Simulation summary

HfNb3V2N6 in #156 by r²SCAN+SOC → DOS near E_F (about ±0.4 eV) 0.306 states/eV per atom
rock-salt InP in Fm-3m by DFT-HSE06 → DOS near E_F (about ±0.4 eV) 0.355 states/eV per atom
PdO2 in #205 by DFT (LDA) → DOS near E_F (about ±0.4 eV) 0.684 states/eV per atom
TaVCu6Zn4 in I4/mmm, +2.4% shear strain between [110] and [001] by DFT-r2SCAN → DOS near E_F (about ±0.4 eV) 0.472 states/eV per atom, strain energy per atom 2.294 meV per atom, shear stress τ 2.411 GPa
In2CuGa3O6 in #12, +3% biaxial strain in the (001) plane, other dimensions held by DFT (LDA) → DOS near E_F (about ±0.4 eV) 0.216 states/eV per atom
β-brass (CuZn) in Pm-3m by rev-vdW-DF2 → DOS near E_F (about ±0.4 eV) 0.249 states/eV per atom
Ti8Fe2ZnCd in #139, +0.75% uniaxial strain along [001] by DFT-r2SCAN → DOS near E_F (about ±0.4 eV) 0.707 states/eV per atom, strain energy per atom 0.306 meV per atom, longitudinal stress in uniaxial tension (+) or compression (−) 0.737 GPa
CaMgRh2N2 in #69 by DFT-HSE06 → DOS near E_F (about ±0.4 eV) 0.319 states/eV per atom, highest phonon frequency at q = 0 for the cell used in the calculation 859.0 1/cm, formation energy referenced to the P42/mmc phases of CaRhN and MgRhN 25.04 meV per atom
Sc6AlGaSi4 in #12, -0.8% biaxial strain in the (001) plane by DFT-r2SCAN → DOS near E_F (about ±0.4 eV) 0.502 states/eV per atom, strain energy per atom 1.902 meV per atom, mean biaxial stress (tension positive) -2.101 GPa
Nb6MoW5 in #44 by DFT-PBEsol → DOS near E_F (about ±0.4 eV) 0.689 states/eV per atom, Hill-averaged shear modulus G_H 88.33 GPa, polycrystalline Young's modulus (Hill) 237.0 GPa, highest phonon frequency at q = 0 for the cell used in the calculation 256.4 1/cm, formation energy referenced to the Fd-3m phases of NbW and NbMo -0.374 meV per atom, isotropic Poisson ratio (VRH) 0.341
CoPtCu10 in #12, at 6 GPa by WC → DOS near E_F (about ±0.4 eV) 0.568 states/eV per atom, spin polarization around the Fermi energy -41.73 %, maximum site-projected spin moment 1.324 Bohr magnetons
Sn3SiGe4 in #215 by r²SCAN+SOC → DOS near E_F (about ±0.4 eV) 0.038 states/eV per atom, formation energy referenced to the F-43m phases of SiGe and SnGe 32.87 meV per atom
Ti3C2Ge MAX phase by DFT-r2SCAN → DOS near E_F (about ±0.4 eV) 0.308 states/eV per atom
Cd3HgSb4As2P2 in #8 by DFT-HSE06 → DOS near E_F (about ±0.4 eV) 0.339 states/eV per atom, formation energy referenced to the R3m phases of Cd3HgSb4As4 and Cd3HgSb4P4 3.694 meV per atom
Ag3AlB8 in #191, on the lattice of Mg3AlB8 by MS-B86bl → DOS near E_F (about ±0.4 eV) 0.228 states/eV per atom
W3Ta8Mo in #71, at 4 GPa by DFT-r2SCAN → DOS near E_F (about ±0.4 eV) 0.902 states/eV per atom
Ag3Cu2 in #12 by DFT-PBEsol → DOS near E_F (about ±0.4 eV) 0.279 states/eV per atom, highest phonon frequency at q = 0 for the cell used in the calculation 191.8 1/cm
CaLaPdZn2 in #5 by DFT-HSE06 → DOS near E_F (about ±0.4 eV) 0.520 states/eV per atom, highest phonon frequency at q = 0 for the cell used in the calculation 223.8 1/cm, formation energy referenced to the Immm phases of Ca2PdZn2 and La2PdZn2 7.140 meV per atom
NiSn in #194 by DFT (LDA) → DOS near E_F (about ±0.4 eV) 0.493 states/eV per atom
AgNi4Sn in #216 by rMS-RPBEl → DOS near E_F (about ±0.4 eV) 1.067 states/eV per atom
Cu2ZrTe3 in C2/m, at 2 GPa by r²SCAN-L → DOS near E_F (about ±0.4 eV) 0.111 states/eV per atom
Nb3Mo2Rh in #123 by r²SCAN+SOC → DOS near E_F (about ±0.4 eV) 0.662 states/eV per atom
Ti5Ga in #65 by DFT (LDA) → DOS near E_F (about ±0.4 eV) 1.311 states/eV per atom
TaVGa2 in #6 by DFT-r2SCAN → DOS near E_F (about ±0.4 eV) 0.383 states/eV per atom, highest phonon frequency at q = 0 for the cell used in the calculation 315.1 1/cm